[PBE0-D3(BJ)//ωB97X-D3(BJ)] electron-attachment-induced fragmentation of vapor-phase RhClBr into RhCl⁻ and neutral Br (remark: not checked against measurements): thermodynamic energy threshold E_thr at 0 K = 1.23 eV
[r2SCAN+rVV10] a-TiO2 with an OH site density of 4.1 sites/nm², tetrakis(dimethylamido)hafnium adsorbed on a full inhibitor layer of bis(dimethylamino)dimethylsilane (bound by SiMe2(NMe2)2 + H* → SiC4H12N* + C2H7N; 2.0 per nm²), 1.46 nm² supercell (remark: one patch of a glass that a learned potential made): shortest hydrogen–titanium distance, from the molecule to the surface = 3.01 Å, elevation of the precursor's Hf above the highest non-hydrogen atom of the undisturbed layer = 0.9 Å, net Bader charge of the adsorbed molecule = 0.03 e
[r2SCAN + T-matrix] BN (F-43m), Fe on B's site, neutral, 5 unpaired electrons (remark: not checked against measurements; leaves out scattering by the defect's spin or reorientation): resonance frequency for phonon scattering = 7.3 THz
[r2SCAN-D4//ωB97X-D3(BJ)] gaseous GaF3(PMe3), name: trifluoro(trimethylphosphine)gallium (remark: not checked against measurements): vertical IP = 10.08 eV, adiabatic ionization energy (cation is a weakly bound complex of fragments) = 9.00 eV, AEA (anion consists of loosely bound fragments) = 0.56 eV, anion VDE (anion is a weakly bound complex of fragments) = 3.42 eV
[HSE06-D3(BJ)//r2SCAN+rVV10] Ge(100)(2×1) with two Cl atoms per dimer (one on each Ge), etch step (*Ge)2(*GeCl)GeCl + MeOH(g) → (*Ge)2(*GeCl)Ge(OCH3) + HCl(g) (MeOH replacing Cl), 1.28 nm² surface cell (remark: its k-points omit Γ, so the gap may be too wide): computed initial thin-slab band gap including surface states = 1.69 eV, highest occupied orbital energy of the initial slab on the absolute vacuum scale = -6.68 eV, lowest unoccupied level of the slab relative to the vacuum level before reaction = -5.00 eV, computed post-step slab gap (thin slab, incl. surface states, free of gaseous products) = 1.69 eV, highest occupied energy level of the slab relative to vacuum after the reaction step and removal of any gaseous product = -6.45 eV, E_LUMO − E_vac of the slab (after the step, any gaseous product desorbed) = -4.75 eV
[RPBE//r2SCAN+rVV10] pristine W(110), H2 adsorbed on a full inhibitor layer of aniline (bound by aniline → C6H6N* + ½ H2; 2.0 per nm²), 1.48 nm² supercell (remark: r2SCAN+rVV10 missed its lab check on layers' densities and losses; includes a rearrangement of the surface; the adsorbed molecule has a nearly broken bond): energy of molecular adsorption, with negative values meaning bound = 0.03 eV
[ωB97M-V//PBE0-D3(BJ)] gas-phase reaction Al(EtCp)I2 → AlHI2 + cyclo[C(CHCH3)CHCHCHCH] (remark: not checked against measurements): Δ_rH(298 K) = 200.1 kJ mol⁻¹
[TASK on r2SCAN geometries] F-43m InAs host with magnesium incorporated at 3.7% of the indium lattice positions (6.6×10²⁰ cm⁻³), periodic impurity array (q = 0), undoped r2SCAN+rVV10 latt. params., w/o SOC (remark: not checked against measurements): valence band maximum relative to the Fermi level in the undoped crystal with the same hole density and a uniform neutralising background = 0.209 eV
[DD-r2SCAN] zinc-blende Si0.5Ge0.5 (No. 216), Rh_Si defect, atomically ordered alloy, net magnetization 1 μB/cell (q = 0), 0 μB/cell (q = -1) (remark: the same atoms are lower as another defect): ε(0/-) − E_v = 0.81 eV, E_c − ε(0/-) = 0.29 eV
[ωB97M-V//ωB97X-D3(BJ)] the gas-phase ion-pair formation e⁻ + RhBr(CO)2 → RhBr(CO)⁻ + CO⁺ + e⁻ (remark: not checked against measurements): thermodynamic energy threshold E_thr at 0 K = 13.06 eV
[r²SCAN] Σ97 (5 5 12)[1-10] symmetric tilt grain boundary in bcc Ta (remark: not checked against measurements; may depend on the cell's size): work of separation relative to the crystal's relaxed free surfaces = 4.93 J/m²
[transition-state theory on r2SCAN+rVV10] amorphous SiCN:H with a hydrogen content of 39 at.% (simulation cell Si36N22C28H54), reaction Si-CH3 + HF → Si-F + CH4 of one molecule with one Si-CH3 bond, single site chosen for a low-energy transition state: bond length 1.86 Å, Si under attack with 2 N and 2 C neighbors, departing C with 3 H and 1 Si neighbors and angles to the bond of 110°, 111° and 112° (remark: not checked against measurements; the glass is a bond-switching model; may be several orders of magnitude too high; no tunnelling or back reaction): lg k at 25 °C (rate constant k in s⁻¹, reactant molecule already beside the bond) = -10.3, log10 of the reaction rate per bond in s⁻¹ at 25 °C, in equilibrium with the gas at 1 bar = -12.2
[B2GP-PLYP-D3(BJ)//ωB97X-D3(BJ)] dipolar dissociation (DD) channel e⁻ + ClF5 → F⁻ + [ClF4]⁺ + e⁻ (gas phase) (remark: not checked against measurements): thermodynamic energy threshold E_thr at 0 K = 9.43 eV
[ωB97M-V/SMD//B3LYP-D4 with no outer waters] triply charged cation [Ir(H2O)6]³⁺ in water, octahedral, spin multiplicity 1: HOMO eigenvalue = -10.728 eV, lowest unoccupied MO energy (orbital may be spatially diffuse) = 0.213 eV, continuum solvation energy = -2016.6 kJ mol⁻¹, dipole moment relative to the centre of mass = 6.64 D
[GGA-PBEsol] H/diamond(111) (one H on each outermost C), band of the rock of CH3 bonded to Si (mixed with the motion of the slab's own bonds; the higher in wavenumber of 2 such; 3 modes per cell) at the reacting site after the step C-H* + SiMe3(NMe2) → C-SiMe3* + HNMe2, cell area 0.9 nm² (remark: the product may have lower forms; less sure, as it couples to atoms that were held): intensity-weighted harmonic frequency ΣI_iω_i/ΣI_i = 820 cm-1
[r2SCAN+rVV10] Lu,Nb-codoped polar orthorhombic ZrO2 (Pca2₁) with 12.5% Lu and 12.5% Nb on the cation sites, zero stress, one Zr24Lu4Nb4O64 special quasirandom structure (SQS): mass density = 6.559 g/cm³, effective frequency of the polar phonons = 296 cm-1